PBEsol gives the (100) surface of ε-Ag3Sn (Pmmn) (7.1 Å film) an E_vac − EF of 4.5 eV. HSE06@PBE predicts that Ge₃Si₄ (P1, triclinic) has a computed largest energy gap near the Fermi level of 1.060 eV and a computed gap between the highest occupied and lowest unoccupied levels of 1.060 eV. HSE06 predicts that CsGaS2-mC16 (C2/c) has a computed Eg^dir of 4.125 eV. LDA gives a neutral vacant arsenic site (site 2 of 6) in AlGa₇As₈ (Cm, monoclinic) (32-atom supercell, elemental reference states) (remark: doubtful: it includes the strain energy of another functional's geometry) a ΔEf of 3.3 eV. LDA predicts that Ga₂In₅AlTe₃Se₅ (Pm, monoclinic) (remark: doubtful: the gap is so narrow that the bands may be inverted) has an effective mass of electrons of 0.07 m0. PBE+D3(BJ) predicts that chlorine at the sulfur position in LiGaS₂ (lithium thiogallate) (I4̄2d, tetragonal) (1-in-16 replacement) (remark: doubtful: it includes the strain energy of another functional's geometry) has a substitutional energy of 1.2 eV. PBE predicts that a neutral Nb vacancy in TiNbAl6 (Cmmm) (32-atom cell, from the pure elements) (remark: doubtful: it includes the strain energy of another functional's geometry) has a ΔEf of 2.6 eV. HSE06@PBE gives the (112̄0) surface plane of rhombohedral perovskite AlBiO₃ (5.4 Å thick film) a computed VBM–CBM gap of 3.7 eV. r2SCAN predicts that the (001) surface plane of SnBaGe₂ (Cmcm, orthorhombic) (7.8 Å thick film) has a surface energy per unit area of 0.5 J/m^2. PBE gives a film with its surfaces parallel to the (010) planes of NiGe (nickel germanide) (ca. 10 Å thick, outermost nickel exchanged for palladium) a density of electronic states g(E) within roughly 0.2 eV on either side of the Fermi level of 0.343 states/eV per atom. r2SCAN predicts that the (110) surface plane of chalcopyrite silver gallium sulfide (I4̄2d, tetragonal) (8.2 Å thick film) has a surface energy per unit area of 0.5 J/m^2. PBE predicts that the (112̄0) surface plane of AlGaAsSb (R3m, rhombohedral) (6.3 Å thick film) has a CBM depth below vacuum of 4.8 eV.